DFT results

Formula; Case; Theory; Remark; Distance from the projectile to the nearest atom at 37.5 fs [Å]; Distance from the projectile to the nearest atom at 43.6 fs [Å]; Distance from the projectile to the nearest atom at 62.7 fs [Å]; Distance from the projectile to the nearest atom at 75.9 fs [Å]; Distance from the projectile to the nearest atom at 241.4 fs [Å]; Distance from the projectile to the nearest atom at 400 fs [Å]
Si(100)-(2×1), with one Br on each dimer atom; one impact of a neutral 25 eV Ar atom, incident along the normal, aimed at a point 0.1 Å from the middle of the widest gap between the top atoms, on a line that passes 1.90 Å from Si 1.2 Å below the top and 0.15 Å from Si 2.5 Å below the top, slab at 0 K, depths below the host's highest atom, negative above it; r2SCAN molecular dynamics; one trajectory, not a mean; 2.87; 2.61; 1.62; 2.37; 2.84; 3.10